{"compound": "amorphous InGaZnO4 with 6.9 OH/nm²", "system": "band of the rock of CH3 bonded to Ga (the higher in wavenumber of 2 such; 2 modes per cell) at the reacting site before the step O-GaMe2* + H2O → O-GaMe(OH)* + CH4 (earlier: GaMe3 binds at O-H and loses Me as CH4), 1.2 nm² cell", "method": "r2SCAN+rVV10", "remark": "such values missed their lab check in r2SCAN+rVV10; one small patch, and a learned potential made the glass", "harmonic wavenumber of the lowest mode in the band [1/cm]": 751, "upper end of the band's harmonic frequency range [1/cm]": 768, "harmonic vibrational wavenumber for light polarised along the surface normal [1/cm]": 766, "harmonic IR band position for light polarized parallel to the surface [1/cm]": 753}
{"compound": "HfO2", "space_group": "Pca21", "system": "Al on Hf's site next to Ti on Hf's site, in its lowest form at each charge", "method": "hybrid DFT (HSE06)", "remark": "the pair may not be bound; the supercell may bias an open shell's anisotropy; not checked against measurements", "gradient of formation energy against tensile biaxial strain, (001) plane, charge -3, p-type limit (E_F at VBM) [meV/%]": -70, "dE_f/dε (uniaxial stress ∥ [100], tensile ε > 0, q = -3, E_F = E_VBM) [meV/%]": -3}
{"compound": "Si monovacancy near the interface between HfO2 and Si(001)", "system": "1.6 Å into the Si from interface 2, the lower (001) face of Si against HfO2, at a site bonded to 4 Si", "method": "HISS", "remark": "one site in one model; includes a wider rearrangement of the stack; a charge may be bound only by the small cell; the same calculation in HSE06 missed its lab check", "energy of the -1/-2 charge transition level above the valence-band maximum of silicon [eV]": 1.38}
{"compound": "OsAl", "space_group": "Pm-3m", "system": "free-standing 1.17 nm diameter [100] nanowire, 24 atoms per repeat, as Al12Os12, 300 K, current along the wire", "method": "PBEsol + non-self-consistent spin-orbit coupling on rescaled r2SCAN geometries", "remark": "not checked against measurements; functionals differ widely on its moments; run without spin, though it may be magnetic", "ballistic Landauer conductance at μ − E_F = -0.2 eV [G₀]": 12.7, "ballistic Landauer conductance at μ − E_F = -0.1 eV [G₀]": 11.5, "ballistic Landauer conductance at μ − E_F = +0.1 eV [G₀]": 9.23, "ballistic Landauer conductance at μ − E_F = +0.2 eV [G₀]": 9.24}
{"compound": "a single Pd adatom on Mo(100)", "method": "transition-state theory on r2SCAN+rVV10 with PBEsol's prefactor", "remark": "this method missed its lab check on barriers; the slab's magnetism may be an artefact", "site-to-site jump frequency per path along the easiest direction at 25 °C [s⁻¹]": 3.3, "site-to-site jump frequency per path along the easiest direction at 100 °C [s⁻¹]": 800, "site-to-site jump frequency per path along the easiest direction at 250 °C [s⁻¹]": 430000, "site-to-site jump frequency per path along the easiest direction at 400 °C [s⁻¹]": 1.4e+07}
{"compound": "2H-WS2 (P63/mmc) with Sb on 2.08% of the S sites (7.7×10²⁰ cm⁻³)", "system": "bulk layered crystal, periodic array of neutral dopants, at the undoped r2SCAN+rVV10 lattice, site symmetry 3m", "method": "r2SCAN+rVV10", "remark": "not checked against measurements", "mean nearest-neighbour distance of antimony [Å]": 2.730, "off-centre displacement of antimony [Å]": 0.40, "mean radius R_1 of the replaced atom's first coordination shell in the dopant-free host [Å]": 2.409}
{"compound": "P63mc ZnO containing 2.6×10²¹ cm⁻³ of Bi_Zn substitutional defects (6.25% of Zn sites)", "system": "periodic array of neutral dopants, at the undoped r2SCAN lattice, no spin-orbit coupling", "method": "DFT (r2SCAN)", "remark": "not checked against measurements", "shift with doping of the lowest-lying state of the split conduction band minimum (CBM) [eV]": -1.848, "lowest-sublevel spectral weight of the split conduction band minimum (CBM) [%]": 29, "dopant-induced shift of the second-lowest CBM sublevel [eV]": 0.650, "spectral weight (split conduction band edge, 2nd-lowest level) [%]": 59}
{"compound": "alpha-Al2O3", "space_group": "R-3c", "system": "Co on Al's site, net spin 3 μB at charge -1 and 2 μB at charge -2", "method": "DFT (r2SCAN)", "ΔQ in the one-dimensional configuration coordinate diagram (-1/-2) [amu^½ Å]": 1.08, "peak atomic displacement for the -1/-2 charge-state pair [Å]": 0.07}